First-principles data

| Formula | Symmetry | Method | V/N [A^3/atom] |
|---|---|---|---|
| CP₃Ta₈ | P422 | DFT (PBEsol) | 14.7 |
| Co2CuAl3 | P3m1 | SevenNet-0 (machine-learned potential) | 13.5 |